First-principles data

We ran DFT-PBE on a (11$\bar{2}$0)-oriented TiSi$_3$C$_4$ surface in P3m1 (7.8 Å thick layer) and found that its E$_{vac}$ − E$_{CBM}$ is 4.07 eV.